First-principles data

LaNbVSi2C (P4/mmm), at 15 GPa by DFT (PBEsol) -> cell volume per atom 15.0 A^3/atom
AgTa (Cmme) by MACE-MPA-0 (machine-learned potential) -> bulk modulus 129 GPa